{"compound": "RhCaO3", "space_group": "R-3, no. 148", "method": "r²SCAN", "energy of formation [eV/atom]": -1.83}
{"compound": "zirconium", "space_group": "P63/mmc, no. 194", "method": "GGA-PBEsol", "density [g/cm³]": 6.75, "energy above competing phases [meV/atom]": 56, "states at Fermi level [per eV per atom]": 1.66, "lab value": "Zr (α, hcp, P63/mmc): density 6.5 g/cm³ (298 K)"}
{"compound": "Ti3GeN", "space_group": "Cmcm, no. 63", "method": "r²SCAN", "elongation of the equilibrium shape": 1.23, "flatness of the equilibrium shape": 1.02, "share of the equilibrium shape on its main form of face [%]": 54, "mean surface energy of the equilibrium shape [J/m²]": 1.98, "formation energy of a 5 nm particle [eV per atom]": -1.046, "sphericity of the equilibrium shape": 0.90}
{"compound": "Mg2Sc (0001) surface", "space_group": "P-3m1, no. 164", "method": "r²SCAN", "surface energy [J/m2]": 0.76}
{"compound": "Mo2Li6Te3Se4", "space_group": "P312, no. 149", "method": "r2SCAN+rVV10", "energy of formation [eV/atom]": -0.95}
{"compound": "strontium pyroantimonate", "space_group": "Imma, no. 74", "method": "r²SCAN", "density [g/cm³]": 5.87, "energy above competing phases [meV/atom]": -52, "cohesive energy [eV/atom]": 4.93}
{"compound": "Zn16Ge15BiSb31Se", "space_group": "P1", "method": "HSEsol", "calculated band gap [eV]": 0.64}
{"compound": "Ru2YSi2", "space_group": "P4/nmm, no. 129", "method": "r²SCAN", "density [g/cm³]": 6.96, "cohesive energy [eV/atom]": 6.04, "states at Fermi level [per eV per atom]": 0.558}
{"compound": "Al2TeS4", "space_group": "I4/m, no. 87", "method": "HSE", "calculated band gap [eV]": 2.58}
{"compound": "Pb3Zr4Hf2C4 (0001) surface", "space_group": "P-6m2, no. 187", "method": "r²SCAN", "work function [eV]": 4.85}
{"compound": "Rh2AlS4", "space_group": "C2/m, no. 12", "method": "r2SCAN+rVV10", "density [g/cm³]": 5.26, "energy above competing phases [meV/atom]": 129, "cohesive energy [eV/atom]": 4.68, "states at Fermi level [per eV per atom]": 0.30}
{"compound": "Sn2W5Ta6", "space_group": "P4/mmm, no. 123", "method": "r²SCAN", "density [g/cm³]": 15.69, "cohesive energy [eV/atom]": 7.29, "states at Fermi level [per eV per atom]": 0.705}